DFT results

transition-state theory on ωB97M-V//r²SCAN+rVV10 run on amorphous HfO2 with 6.7 OH/nm², reaction [C2H5S2]* + HfCl4 → Cl* + [C2H5S2]HfCl3 at a full inhibitor layer of 1,2-ethanedithiol (bound by ethanedithiol + OH* → C2H5S2* + H2O; 3.3 per nm²), 1.19 nm² cell, gas at 10 Pa (remark: not checked against measurements; an unconfirmed saddle; one patch of a glass that a learned potential made; the separated products may be too high; with estimated vibrations) finished: log10 of the net rate per site in s⁻¹ at 150 °C, ignoring competing reactions = 4.0, log10 of the net rate per site in s⁻¹ at 250 °C, ignoring competing reactions = 4.1, log10 of the net rate per site in s⁻¹ at 350 °C, ignoring competing reactions = 4.0